Compound & Symmetry & Method & Result \\
\hline
LaPdSn & Pnma & r2SCAN meta-GGA & minimum Pd–Sn interatomic distance 2.76 Å; minimum La–Pd interatomic distance 3.18 Å \\
Y2Pd9Zn & P4/mmm & r2SCAN meta-GGA & dNN(Pd–Pd) 2.71 Å; minimum Pd–Zn interatomic distance 2.71 Å; minimum Y–Pd interatomic distance 2.87 Å \\
Ag1 Al1 Ba1 & P2₁/c, #14 & r2SCAN meta-GGA & minimum Ag–Al interatomic distance 2.60 Å; minimum Ba–Ag interatomic distance 3.23 Å \\
Cu2 O19 Rb2 Si8 & P2₁/m, #11 & r2SCAN meta-GGA & minimum Si–O interatomic distance 1.58 Å; minimum Cu–O interatomic distance 1.90 Å; minimum Rb–O interatomic distance 3.00 Å \\
Fe1 In3 O10 Ti2 & P2₁, #4 & r2SCAN+U & minimum Ti–O interatomic distance 1.84 Å; minimum Fe–O interatomic distance 1.91 Å; minimum In–O interatomic distance 2.14 Å \\
Ge2 Na6 S7 & C2/c, #15 & r2SCAN meta-GGA & minimum Ge–S interatomic distance 2.19 Å; minimum Na–S interatomic distance 2.72 Å \\
CsCdIn2Cl5 & I4/mcm & r2SCAN+rVV10 & minimum Cd–Cl interatomic distance 2.47 Å; minimum In–Cl interatomic distance 3.04 Å; minimum Cs–Cl interatomic distance 3.50 Å \\
S1 Sc1 Se1 Zr1 & R3m, #160 & r2SCAN meta-GGA & minimum Sc–S interatomic distance 2.57 Å; minimum Zr–S interatomic distance 2.61 Å; minimum Sc–Se interatomic distance 2.73 Å \\
Al1 H6 Li1 Mn1 & P2₁/c, #14 & r2SCAN meta-GGA & minimum Mn–H interatomic distance 1.62 Å; minimum Al–H interatomic distance 1.77 Å; minimum Li–H interatomic distance 1.92 Å \\
Ba2 Pt9 Sr1 & R3̄m, #166 & r2SCAN meta-GGA & dNN(Pt–Pt) 2.67 Å; minimum Sr–Pt interatomic distance 3.20 Å; minimum Ba–Pt interatomic distance 3.22 Å \\
C₂₆H₁₈Br₂Cl₂CuN₄O₆S₂ & P1̄, #2 & r2SCAN+rVV10 & minimum C–Cl interatomic distance 1.73 Å; minimum C–Br interatomic distance 1.90 Å; minimum Cu–O interatomic distance 1.92 Å \\
As2 O6 Ti1 Zn1 & Pm, #6 & r2SCAN meta-GGA & minimum As–O interatomic distance 1.76 Å; minimum Ti–O interatomic distance 1.85 Å; minimum Zn–O interatomic distance 1.94 Å \\
Ca2 In3 & Fdd2, #43 & r2SCAN meta-GGA & dNN(In–In) 2.96 Å; minimum Ca–In interatomic distance 3.24 Å \\
K-struvite (KMgPO₄·6H₂O) & - & r2SCAN+rVV10 & minimum H–O interatomic distance 0.98 Å; minimum P–O interatomic distance 1.54 Å; minimum Mg–O interatomic distance 2.05 Å; minimum K–O interatomic distance 2.80 Å \\
Mn1 N1 Zr3 & Cmcm, #63 & r2SCAN meta-GGA & minimum Zr–N interatomic distance 2.27 Å; minimum Zr–Mn interatomic distance 2.84 Å \\
La4 S3 & R3̄m, #166 & r2SCAN+rVV10 & minimum La–S interatomic distance 2.91 Å \\
Fe8 O12 Si1 & P2₁/m, #11 & r2SCAN+U & minimum Si–O interatomic distance 1.64 Å; minimum Fe–O interatomic distance 1.87 Å \\
Ba1 Np2 O7 Rb2 & I4/mmm, #139 & r2SCAN+U & minimum Np–O interatomic distance 1.96 Å; minimum Rb–O interatomic distance 2.85 Å; minimum Ba–O interatomic distance 2.94 Å \\
Br3 Cs8 H1 I4 & R3̄m, #166 & r2SCAN+rVV10 & minimum Cs–H interatomic distance 3.47 Å; minimum Cs–Br interatomic distance 3.60 Å; minimum Cs–I interatomic distance 3.78 Å \\
Li1 Zn13 & Fm3̄c, #226 & r2SCAN meta-GGA & dNN(Zn–Zn) 2.52 Å; minimum Li–Zn interatomic distance 3.49 Å \\
Ga7 Sr1 & C2/m, #12 & r2SCAN meta-GGA & dNN(Ga–Ga) 2.44 Å; minimum Sr–Ga interatomic distance 3.42 Å \\
Ge2 Pt3 Sn2 & C2/m, #12 & r2SCAN meta-GGA & minimum Pt–Ge interatomic distance 2.46 Å; minimum Pt–Sn interatomic distance 2.74 Å \\
Ga1 Na1 P1 & C2/m, #12 & r2SCAN meta-GGA & minimum Ga–P interatomic distance 2.42 Å; minimum Na–P interatomic distance 2.88 Å \\
Mo3Cr3Ga2 & Pmm2 & r2SCAN meta-GGA & minimum Mo–Cr interatomic distance 2.37 Å; dNN(Cr–Cr) 2.39 Å; dNN(Mo–Mo) 2.43 Å; minimum Cr–Ga interatomic distance 2.66 Å \\
K1 O8 Rb3 Tc2 & P3̄m1, #164 & r2SCAN meta-GGA & minimum Tc–O interatomic distance 1.74 Å; minimum K–O interatomic distance 2.62 Å; minimum Rb–O interatomic distance 2.69 Å \\
Ga1 Ni2 Sb1 Zr2 & I4̄2d, #122 & r2SCAN meta-GGA & minimum Zr–Ni interatomic distance 2.55 Å; minimum Ni–Ga interatomic distance 2.60 Å; minimum Ni–Sb interatomic distance 2.60 Å \\
Al1 Ba2 C4 Li1 N8 & P2₁2₁2₁, #19 & r2SCAN meta-GGA & minimum C–N interatomic distance 1.20 Å; minimum Al–N interatomic distance 1.84 Å; minimum Li–N interatomic distance 2.04 Å; minimum Ba–N interatomic distance 2.80 Å \\
SrCaHf2O6 & Pmc21 & r2SCAN meta-GGA & minimum Hf–O interatomic distance 2.07 Å; minimum Ca–O interatomic distance 2.36 Å; minimum Sr–O interatomic distance 2.48 Å \\
Ac2 Mn1 Pu1 S6 & R3̄, #148 & r2SCAN meta-GGA & minimum Mn–S interatomic distance 2.51 Å; minimum Pu–S interatomic distance 2.67 Å; minimum Ac–S interatomic distance 2.97 Å \\
Ru2 Ta1 Zn1 & Fm3̄m, #225 & r2SCAN meta-GGA & minimum Ru–Zn interatomic distance 2.66 Å; minimum Ta–Ru interatomic distance 2.66 Å \\
Pd1 Se4 U1 & P2/m, #10 & r2SCAN+rVV10 & minimum Pd–Se interatomic distance 2.58 Å; minimum U–Se interatomic distance 2.72 Å \\
Ga3 Rh2 Sc2 & C2/m, #12 & r2SCAN meta-GGA & minimum Rh–Ga interatomic distance 2.54 Å; minimum Sc–Rh interatomic distance 2.74 Å \\